## adsorbate-free Ge(100) with buckled Ge-Ge dimers in a p(2×2) arrangement, surface Ge atom (bonded to 3 Ge, and to N of the adsorbate; 0.7 Å below the adsorbate-free surface's top heavy atom) beside intact adsorbed NH3, adsorption density 0.78 nm⁻²
r2SCAN on r2SCAN+rVV10 geometries results
Ge Bader charge (ground state): 0.24 e
final-state partial charge on Ge from Bader analysis, including the charge of the core hole: 0.05 e